r²SCAN+rVV10 gives rock-salt ZnO co-doped with 4.17 at.% Li and 4.17 at.% Y (cation basis) (zero external stress, random alloy modelled by one Zn44Li2Y2O48 SQS) a unit-cell volume per cation site of 19.59 Å³.

r²SCAN+rVV10 gives polar orthorhombic ZrO2 (space group 29) with cation-site Zn at 3.12% and compensating O vacancies on 1.56% of the O sublattice (biaxially strained (0%) (001) film, single Zr31ZnO63 SQS, coherent polarization reversal, O-crossing path through Pbcm (cation planes traversed)) a volume per cation site (TS) of 33.19 Å³ and a calculated bandgap energy (at the transition state) of 3.6 eV.

r²SCAN+rVV10 predicts that rock-salt AlN co-doped with 4.17 at.% B and 4.17 at.% Lu (cation basis) (zero external stress, random alloy modelled by one Al44B2Lu2N48 SQS) has a unit-cell volume per cation site of 17.00 Å³.

r²SCAN+rVV10 predicts that polar orthorhombic (Pca21) HfO2 with Si on 3.12% of the cation sites and Ce on 3.12% of the cation sites (stress-free, one quasi-random Hf30SiCeO64 cell, uniform polarization reversal with the polar and spacer layers swapping roles) (remark: another path to the same state is lower) has a volume per cation site (TS) of 35.09 Å³ and a calculated bandgap energy (at the transition state) of 2.6 eV.